## GaS, Pb substituting for Ga in a sheet, 1 in 18
DFT (r2SCAN) results
remark: doubtful
electron affinity χ: 4.37 eV

## ordered Sn0.5Ge0.5S2 (#10), 2D form, 3 layers thick
PBE+D3 results
electron affinity χ: 5.60 eV

## Al4PAs2Sb (Cm), (010) surface, 6.1 Å film
hybrid DFT (HSE06) results
remark: doubtful: the step to a band edge, which was taken from another method's bands, may not hold here
electron affinity χ: 4.94 eV

## beta-vanadium pentoxide (#11), 2D form, 2 layers thick
PBE+D3(BJ) results
electron affinity χ: 7.28 eV
experiment: V2O5 (Pmmn): electron affinity 6.46 eV